Task: estimate the ωB97X-D3(BJ) result for the reactant complex of the gas-phase ligand exchange Ir(C2H4)2Cp + Al(CH3)3 → Ir(C2H4)2(CH3) + Al(CH3)2Cp (S = 0).
Answer: S_rel (298 K, 1 bar, separated reactants as zero) -204.4 J/(mol K), length of the additional Ir-Al bond between the two reactants 2.82 angstrom, MBO of the extra Ir–Al bond between the two reactants 0.27 and Hirshfeld charge of the first reactant fragment 0.37 e

Q: What does ωB97X-D3(BJ) give for the reactant complex for gas-phase abstraction from Ta(CH3)3Cl2 by atomic hydrogen to give Ta(CH3)3Cl and HCl (spin doublet)?
A: The S_rel (298 K, 1 bar, separated reactants as zero) is -94.0 J/(mol K), the length of the additional Ta-H bond between the two reactants is 1.91 angstrom, the MBO of the extra Ta–H bond between the two reactants is 0.49, the Hirshfeld charge of the first reactant fragment is -0.04 e and the net spin population on the first reactant fragment is 0.71.

Q: What does ωB97X-D3(BJ) give for the pre-reaction complex of the gas-phase insertion Al(CH3)2Cl + SiH2 → Al(SiH2Cl)(CH3)2 (S = 0)?
A: The S_rel (298 K, 1 bar, separated reactants as zero) is -167.2 J/(mol K), the length of the additional Al-H bond between the two reactants is 1.76 angstrom, the MBO of the extra Al–H bond between the two reactants is 0.40, the length of the additional C-Si bond between the two reactants is 2.05 angstrom, the MBO of the extra C–Si bond between the two reactants is 0.75 and the Hirshfeld charge of the first reactant fragment is 0.07 e.

Task: estimate the ωB97X-D3(BJ) result for the reactant complex of the gas-phase reaction Al(CH3CH(CH3)O)(CH3)2 + Si(O)(OSiH3)3 → Al(CH3C(CH3)O)(CH3)2 + Si(OH)(OSiH3)3 (doublet; second reactant: a molecular model of a non-bridging oxygen, which is an Si-O radical; surface modeled: silica).
Answer: S_rel (298 K, 1 bar, separated reactants as zero) -232.4 J/(mol K), length of the additional Al-O bond between the two reactants 1.72 angstrom, MBO of the extra Al–O bond between the two reactants 1.01, Hirshfeld charge of the first reactant fragment 0.35 e and net spin population on the first reactant fragment 0.98